With DFT (r2SCAN), we obtain for the (001) surface of SrIr2Si2 (space group I4/mmm) an electron work function of 1.57 eV. With DFT (r2SCAN), we obtain for Ti4MoC5 (space group I4/m) a theoretical density of 5.71 g/cc, an energy relative to competing phases of 25 meV atom⁻¹, an atomization energy per atom of 7.07 eV atom⁻¹ and a Fermi-level density of states of 0.28 per eV per atom. Calculations on AgHg2GaS4 (space group I-42m) with hybrid DFT (HSE06) yield a theoretical Eg of 1.19 eV. Calculations on Mg3Mn4Si4 (space group Immm) with DFT (r2SCAN) yield a largest local moment of 3.29 μ_B, a saturation magnetic polarisation Js of 0.00 T, a magnitude of the spin polarisation P at the Fermi energy of 0.00 % and an E(lowest non-FM order) − E(FM) of -31 meV per magnetic atom. Calculations on ilmenite-type ZnGeO3 (space group R-3) with hybrid DFT (HSE06) yield a magnetic moment per atom of 0.00 Bohr magnetons per atom. With HSE06+D3, we obtain for Sc2Te5O13 (space group P-1) a magnetic moment per atom of 0.00 Bohr magnetons per atom. With r2SCAN+rVV10, we obtain for NaPaO3 (space group Pm-3m) a magnetic moment per atom of 0.00 Bohr magnetons per atom. Calculations on Ba2GeTe4 (space group P21/m) with hybrid DFT (HSE06) yield a theoretical Eg of 1.10 eV. With r2SCAN+rVV10, we obtain for LiZn2AlSe4 (space group I-42m) a formation energy from the elements of -1.03 eV atom⁻¹. With G₀W₀@r2SCAN (with r2SCAN's spin-orbit coupling added), we obtain for PbGa2O4 (space group Ama2) a theoretical lowest direct G₀W₀ quasiparticle gap including SOC of 5.43 eV and a theoretical Eg,dir − Eg (G0W0+SOC) of 0.03 eV. With DFT (r2SCAN), we obtain for MgAl6O10 (space group Cm) a B0 of 207 GPa. With DFT-PBEsol, we obtain for Pd6AuZn (space group Fm-3m) a mean atomic volume of 14.7 Å³/atom.